{"compound": "tetragonal YbAl2Cl8", "space_group": "I4_1/acd, No. 142", "method": "r2SCAN+rVV10", "electrons per atom (filled shells, Cl 3p)": 5.4, "band centre from the valence band top (filled shells, Cl 3p) [eV]": -6.02}
{"compound": "KCuHfTeSe2", "space_group": "P21/m", "method": "r2SCAN+rVV10", "electrons per atom (filled shells, K 3p)": 6.0, "band centre from the Fermi level (filled shells, K 3p) [eV]": -14.95, "electrons per atom (filled shells, Cu 3d)": 9.8, "band centre from the Fermi level (filled shells, Cu 3d) [eV]": -2.99, "electrons per atom (filled shells, Hf 5d)": 2.7, "electrons per atom (filled shells, Te 5s)": 1.8}
{"compound": "trigonal Pr2O2Se", "space_group": "P-3m1, No. 164", "method": "r2SCAN", "electrons per atom (filled shells, Pr 5d)": 1.4, "band centre from the valence band top (filled shells, Pr 5d) [eV]": -2.86, "electrons per atom (filled shells, O 2p)": 4.9, "band centre from the valence band top (filled shells, O 2p) [eV]": -2.70, "electrons per atom (filled shells, Se 4p)": 4.8, "band centre from the valence band top (filled shells, Se 4p) [eV]": -1.40}
{"compound": "orthorhombic Ti2RhGa", "space_group": "Cmmm, No. 65", "method": "r2SCAN", "electrons per atom (filled shells, Ti 3d)": 2.9, "band centre from the Fermi level (filled shells, Ti 3d) [eV]": -1.84, "electrons per atom (filled shells, Rh 4d)": 8.3, "band centre from the Fermi level (filled shells, Rh 4d) [eV]": -3.00, "electrons per atom (filled shells, Ga 4s)": 1.2, "band centre from the Fermi level (filled shells, Ga 4s) [eV]": -7.08}
{"compound": "tetragonal Ca2LaSnN", "space_group": "P4/mmm, No. 123", "method": "r2SCAN", "electrons per atom (filled shells, La 5d)": 2.0, "band centre from the Fermi level (filled shells, La 5d) [eV]": -2.15, "electrons per atom (filled shells, La 4f)": 0.2, "band centre from the Fermi level (filled shells, La 4f) [eV]": -1.71, "electrons per atom (filled shells, Sn 5s)": 1.5, "band centre from the Fermi level (filled shells, Sn 5s) [eV]": -6.90}
{"compound": "monoclinic Ba6AsN2Br3", "space_group": "C2/m, No. 12", "method": "r2SCAN+rVV10", "electrons per atom (filled shells, Ba 5p)": 6.0, "band centre from the valence band top (filled shells, Ba 5p) [eV]": -12.72, "electrons per atom (filled shells, As 4s)": 1.8, "band centre from the valence band top (filled shells, As 4s) [eV]": -8.39, "electrons per atom (filled shells, As 4p)": 4.9, "band centre from the valence band top (filled shells, As 4p) [eV]": -0.48}
{"compound": "tetragonal LaZnGaAl2", "space_group": "I-4m2, No. 119", "method": "r2SCAN", "electrons per atom (filled shells, La 5d)": 2.3, "band centre from the Fermi level (filled shells, La 5d) [eV]": -2.49, "electrons per atom (filled shells, La 4f)": 0.2, "band centre from the Fermi level (filled shells, La 4f) [eV]": -1.51, "electrons per atom (filled shells, Zn 3d)": 9.9, "band centre from the Fermi level (filled shells, Zn 3d) [eV]": -7.83}
{"compound": "rhombohedral Sb8Te9", "space_group": "R-3m, No. 166", "method": "r2SCAN+rVV10", "electrons per atom (filled shells, Sb 5s)": 1.9, "band centre from the Fermi level (filled shells, Sb 5s) [eV]": -9.42, "electrons per atom (filled shells, Sb 5p)": 2.9, "band centre from the Fermi level (filled shells, Sb 5p) [eV]": -4.06, "electrons per atom (filled shells, Te 5s)": 1.9, "band centre from the Fermi level (filled shells, Te 5s) [eV]": -11.69}
{"compound": "orthorhombic PSeCl9", "space_group": "Ima2, No. 46", "method": "r2SCAN+rVV10", "electrons per atom (filled shells, P 3p)": 1.8, "electrons per atom (filled shells, Se 4p)": 3.0, "electrons per atom (filled shells, Cl 3p)": 5.2, "band centre from the valence band top (filled shells, Cl 3p) [eV]": -2.62}
{"compound": "monoclinic In7Ga2Sn2", "space_group": "C2/m, No. 12", "method": "r2SCAN", "electrons per atom (filled shells, Ga 4p)": 1.8, "band centre from the Fermi level (filled shells, Ga 4p) [eV]": -3.70, "electrons per atom (filled shells, Sn 5s)": 1.5, "band centre from the Fermi level (filled shells, Sn 5s) [eV]": -6.59, "electrons per atom (filled shells, Sn 5p)": 2.3, "band centre from the Fermi level (filled shells, Sn 5p) [eV]": -3.22}
{"compound": "orthorhombic TaCoZn", "space_group": "Cmcm, No. 63", "method": "r2SCAN", "electrons per atom (filled shells, Ta 5d)": 4.3, "band centre from the Fermi level (filled shells, Ta 5d) [eV]": -2.73, "electrons per atom (filled shells, Co 3d)": 7.9, "band centre from the Fermi level (filled shells, Co 3d) [eV]": -2.17, "electrons per atom (filled shells, Zn 3d)": 9.9, "band centre from the Fermi level (filled shells, Zn 3d) [eV]": -7.66}
{"compound": "orthorhombic MgInGa14", "space_group": "Amm2, No. 38", "method": "r2SCAN", "electrons per atom (filled shells, Ga 4p)": 1.9, "band centre from the Fermi level (filled shells, Ga 4p) [eV]": -4.08}
{"compound": "RbTmBr4", "space_group": "C2/c", "method": "r2SCAN+rVV10", "electrons per atom (filled shells, Rb 4p)": 6.0, "band centre from the valence band top (filled shells, Rb 4p) [eV]": -9.14, "electrons per atom (filled shells, Tm 5d)": 1.7, "electrons per atom (filled shells, Br 4p)": 5.5, "band centre from the valence band top (filled shells, Br 4p) [eV]": -1.18}
{"compound": "cubic HfCu4Sn", "space_group": "F-43m, No. 216", "method": "r2SCAN", "electrons per atom (filled shells, Sn 5p)": 3.2, "band centre from the Fermi level (filled shells, Sn 5p) [eV]": -4.30}
{"compound": "La3Ta2N6", "space_group": "I4/mmm", "method": "r2SCAN", "electrons per atom (filled shells, La 5d)": 1.4, "band centre from the Fermi level (filled shells, La 5d) [eV]": -4.12, "electrons per atom (filled shells, La 4f)": 0.2, "band centre from the Fermi level (filled shells, La 4f) [eV]": -3.19, "electrons per atom (filled shells, Ta 5d)": 2.7, "band centre from the Fermi level (filled shells, Ta 5d) [eV]": -4.91}
{"compound": "orthorhombic CuScSnS3", "space_group": "Pnma, No. 62", "method": "r2SCAN", "electrons per atom (filled shells, Cu 3d)": 9.7, "band centre from the valence band top (filled shells, Cu 3d) [eV]": -2.41, "electrons per atom (filled shells, Sc 3d)": 1.7, "electrons per atom (filled shells, Sn 5s)": 1.9, "band centre from the valence band top (filled shells, Sn 5s) [eV]": -5.88, "electrons per atom (filled shells, Sn 5p)": 1.5}
{"compound": "Ti3Nb2Mo", "space_group": "P21/m", "method": "r2SCAN", "electrons per atom (filled shells, Ti 3d)": 2.8, "band centre from the Fermi level (filled shells, Ti 3d) [eV]": -1.33, "electrons per atom (filled shells, Nb 4d)": 4.4, "band centre from the Fermi level (filled shells, Nb 4d) [eV]": -1.65, "electrons per atom (filled shells, Mo 4d)": 5.5, "band centre from the Fermi level (filled shells, Mo 4d) [eV]": -1.68}
{"compound": "triclinic C18H12F4I2N2", "space_group": "P-1, No. 2", "method": "r2SCAN+rVV10", "electrons per atom (filled shells, C 2p)": 2.7, "band centre from the valence band top (filled shells, C 2p) [eV]": -5.10, "electrons per atom (filled shells, H 1s)": 0.7, "band centre from the valence band top (filled shells, H 1s) [eV]": -5.66, "electrons per atom (filled shells, N 2p)": 3.6, "band centre from the valence band top (filled shells, N 2p) [eV]": -3.88}
{"compound": "triclinic C7H17EuO11", "space_group": "P-1, No. 2", "method": "r2SCAN+rVV10", "electrons per atom (filled shells, Eu 5d)": 1.2, "band centre from the valence band top (filled shells, Eu 5d) [eV]": -3.84, "electrons per atom (filled shells, Eu 4f)": 6.2, "band centre from the valence band top (filled shells, Eu 4f) [eV]": -0.73, "electrons per atom (filled shells, H 1s)": 0.5, "band centre from the valence band top (filled shells, H 1s) [eV]": -5.37}
{"compound": "monoclinic C6H4Br2S", "space_group": "P2_1/c, No. 14", "method": "r2SCAN+rVV10", "electrons per atom (filled shells, C 2p)": 3.1, "electrons per atom (filled shells, H 1s)": 0.7, "band centre from the valence band top (filled shells, H 1s) [eV]": -6.49, "electrons per atom (filled shells, S 3p)": 3.9, "band centre from the valence band top (filled shells, S 3p) [eV]": -3.80, "electrons per atom (filled shells, Br 4p)": 5.0}
{"compound": "monoclinic C15H18Cl2O", "space_group": "C2, No. 5", "method": "r2SCAN+rVV10", "electrons per atom (filled shells, C 2p)": 2.9, "band centre from the valence band top (filled shells, C 2p) [eV]": -4.57, "electrons per atom (filled shells, H 1s)": 0.7, "band centre from the valence band top (filled shells, H 1s) [eV]": -4.98, "electrons per atom (filled shells, O 2p)": 4.2, "band centre from the valence band top (filled shells, O 2p) [eV]": -4.74}
{"compound": "monoclinic Mg2Rh2Zn3", "space_group": "C2/m, No. 12", "method": "r2SCAN", "electrons per atom (filled shells, Rh 4d)": 8.9, "band centre from the Fermi level (filled shells, Rh 4d) [eV]": -2.34, "electrons per atom (filled shells, Zn 3d)": 10, "band centre from the Fermi level (filled shells, Zn 3d) [eV]": -7.48}
{"compound": "RbCuMnCl5", "space_group": "C2/c", "method": "r2SCAN+U+rVV10", "electrons per atom (filled shells, Cl 3p)": 5.6, "band centre from the valence band top (filled shells, Cl 3p) [eV]": -2.62}
{"compound": "monoclinic ordered Ba3As1.5P0.5", "space_group": "P2_1/c, No. 14", "method": "r2SCAN+rVV10", "electrons per atom (filled shells, Ba 5p)": 6.0, "band centre from the valence band top (filled shells, Ba 5p) [eV]": -13.08, "electrons per atom (filled shells, As 4s)": 1.8, "band centre from the valence band top (filled shells, As 4s) [eV]": -8.67, "electrons per atom (filled shells, As 4p)": 4.9, "band centre from the valence band top (filled shells, As 4p) [eV]": -0.71}
{"compound": "tetragonal Sc12TiAl3", "space_group": "P4/mmm, No. 123", "method": "r2SCAN", "electrons per atom (filled shells, Sc 3d)": 1.9, "band centre from the Fermi level (filled shells, Sc 3d) [eV]": -1.02, "electrons per atom (filled shells, Ti 3d)": 2.8, "band centre from the Fermi level (filled shells, Ti 3d) [eV]": -0.78, "electrons per atom (filled shells, Al 3p)": 2.8, "band centre from the Fermi level (filled shells, Al 3p) [eV]": -1.82}
{"compound": "tetragonal Zr4Cu3P8", "space_group": "P-4m2, No. 115", "method": "r2SCAN", "electrons per atom (filled shells, Zr 4d)": 3.1, "band centre from the Fermi level (filled shells, Zr 4d) [eV]": -3.80, "electrons per atom (filled shells, Cu 3d)": 9.7, "band centre from the Fermi level (filled shells, Cu 3d) [eV]": -4.03, "electrons per atom (filled shells, P 3p)": 3.7, "band centre from the Fermi level (filled shells, P 3p) [eV]": -4.42}
{"compound": "hexagonal Mg3Ru2PtSn3", "space_group": "P-62m, No. 189", "method": "r2SCAN", "electrons per atom (filled shells, Sn 5p)": 3.0, "band centre from the Fermi level (filled shells, Sn 5p) [eV]": -3.45}
{"compound": "monoclinic CuNpCl6", "space_group": "C2/m, No. 12", "method": "r2SCAN+U+rVV10", "electrons per atom (filled shells, Cu 3d)": 9.4, "band centre from the valence band top (filled shells, Cu 3d) [eV]": -3.79, "electrons per atom (filled shells, Np 6d)": 2.1, "electrons per atom (filled shells, Np 5f)": 3.9, "band centre from the valence band top (filled shells, Np 5f) [eV]": -0.67, "electrons per atom (filled shells, Cl 3p)": 5.3}
{"compound": "ZrV6P4", "space_group": "P-6m2", "method": "r2SCAN", "electrons per atom (filled shells, Zr 4d)": 3.2, "band centre from the Fermi level (filled shells, Zr 4d) [eV]": -3.00, "electrons per atom (filled shells, V 3d)": 4.1, "band centre from the Fermi level (filled shells, V 3d) [eV]": -2.13, "electrons per atom (filled shells, P 3p)": 3.7, "band centre from the Fermi level (filled shells, P 3p) [eV]": -4.75}
{"compound": "hexagonal Ti5GeSb3", "space_group": "P6_3/mcm, No. 193", "method": "r2SCAN", "electrons per atom (filled shells, Sb 5s)": 1.5, "band centre from the Fermi level (filled shells, Sb 5s) [eV]": -10.68, "electrons per atom (filled shells, Sb 5p)": 3.7, "band centre from the Fermi level (filled shells, Sb 5p) [eV]": -4.19}
{"compound": "Al(NH3)2F3", "space_group": "C2/m", "method": "r2SCAN+rVV10", "electrons per atom (filled shells, F 2p)": 5.7, "band centre from the valence band top (filled shells, F 2p) [eV]": -2.16}
{"compound": "rhombohedral Ta2CrAl3", "space_group": "R-3m, No. 166", "method": "r2SCAN", "electrons per atom (filled shells, Ta 5d)": 4.0, "band centre from the Fermi level (filled shells, Ta 5d) [eV]": -1.98, "electrons per atom (filled shells, Cr 3d)": 5.2, "band centre from the Fermi level (filled shells, Cr 3d) [eV]": -2.04, "electrons per atom (filled shells, Al 3p)": 2.4, "band centre from the Fermi level (filled shells, Al 3p) [eV]": -3.80}